Ca(ClO2)2 (Ccce) / derived from perturbation theory for the dielectric response (r2SCAN) / in-plane optical anisotropy Δn 0.001
P2Se2S (P1) / derived from perturbation theory for the dielectric response (r2SCAN) / in-plane optical anisotropy Δn 0.322
AuOCl (P21/c) / derived from perturbation theory for the dielectric response (r2SCAN) / in-plane optical anisotropy Δn 0.321
PbSnS2 (P21/m) / derived from perturbation theory for the dielectric response (r2SCAN) / in-plane optical anisotropy Δn 0.197
CdAlCl4 (P-1) / derived from perturbation theory for the dielectric response (r2SCAN) / in-plane optical anisotropy Δn 0.003
SbBO3 (P21) / derived from perturbation theory for the dielectric response (r2SCAN) / in-plane optical anisotropy Δn 0.269
PtHf2N2I4 (C2/m) / derived from perturbation theory for the dielectric response (r2SCAN) / in-plane optical anisotropy Δn 0.545
PbO (P21/m) / derived from perturbation theory for the dielectric response (r2SCAN) / in-plane optical anisotropy Δn 0.103
α-GeSe / derived from perturbation theory for the dielectric response (r2SCAN) / in-plane optical anisotropy Δn 0.143
CdCl2 (R-3m) / derived from perturbation theory for the dielectric response (r2SCAN) / in-plane optical anisotropy Δn 0.000
PdGe2Se4 (P2/m) / derived from perturbation theory for the dielectric response (r2SCAN) / in-plane optical anisotropy Δn 0.368
CuAuH2Se2 (P2/c) / derived from perturbation theory for the dielectric response (r2SCAN) / in-plane optical anisotropy Δn 0.494